DFT results

DFT-r2SCAN run on vacancy-ordered double perovskite Cs2TeBr6, neutral cesium vacancy, 36-atom cell, from the pure elements (remark: doubtful: the cell's symmetry or starting geometry may have kept it from a lower structure) finished: defect formation enthalpy ΔH_f = 5.1 eV
DFT-PBEsol run on hexagonal BaPt4Al6 [P-6m2], neutral platinum vacancy (8-fold site), 33-atom cell, from the pure elements finished: defect formation enthalpy ΔH_f = 2.8 eV